At the r2SCAN meta-GGA level, a NbCuAu7In(113) slab (Cm) (remark: on the second side of (113), with the saddle 0.29 eV below the gas) shows a dissociative adsorption barrier of gas-phase H2 (r2SCAN) of 0 eV.

At the r2SCAN meta-GGA level, the (01-18) surface of YMgNiBi2 (R3m) (remark: on the first side of (01−18), with the saddle 0.32 eV below the gas) shows a dissociative adsorption barrier of gas-phase H2 (r2SCAN) of 0 eV.

According to r2SCAN meta-GGA, the (110) surface of AuAlTe2 (I-42d) (remark: on (110), next to Au) has a dissociative adsorption barrier of gas-phase H2 (r2SCAN) of 0.78 eV, a transition-state (TS) energy for H2 splitting at the r2SCAN level of 0.78 eV and an adsorption energy ΔE_ads of H2 dissociated into neighboring fragments, calculated with r2SCAN of 0.61 eV.

At the r2SCAN meta-GGA level, a Zr2InN(10-10) slab (P6_3/mmc) (remark: on (10−10)) shows a dissociative adsorption barrier of gas-phase H2 (r2SCAN) of 0 eV.